With r2SCAN, we obtain for Sr5Ca3Ni2S12 in #155 an alloy formation enthalpy from the R-3c parent compounds Ca4NiS6 and Sr4NiS6 of 21.30 meV/atom.

With LDA, we obtain for Sr7CaNi2S12 in #155 (remark: doubtful: it includes the strain energy of another functional's geometry) an alloy formation enthalpy from the R-3c parent compounds Ca4NiS6 and Sr4NiS6 of -10.70 meV/atom.